Calculated properties

Compound	Space group	System	Functional	Remark	Result
NbO4Y	#125	-	r2SCAN	-	formation energy -3.46 eV/atom
InScTe3	#156	-	r2SCAN+D3(BJ)	-	lattice constant a 4.334 Å; lattice constant c 10.65 Å; density 5.199 g/cm³; mean distance to the nearest neighbour 2.804 Å
Cs2NaCl3	P-3m1	-	LAK	-	formation energy -2.20 eV/atom
CoNiO2	#166	-3.6% biaxial strain parallel to (0001)	PBEsol	-	net magnetic moment 0.25 μB/atom
V2SSe3	P3m1	on the lattice of Mo2SSe3	PBEsol	-	density of states within about 0.2 eV of the Fermi level 0.393 states/eV per atom; spin polarisation near the Fermi level -20.68 %; largest spin moment on one atom 0.895 μB
N3O12RbSn2	#148	-	MS2	-	hole mass (harmonic mean over directions) 2.793 m_e
Ga4Se3S	P3m1	-	WC	-	calculated band gap 0.82 eV
C2KLaO6	#8	-	HSE06@PBE	doubtful	calculated smallest direct gap 7.837 eV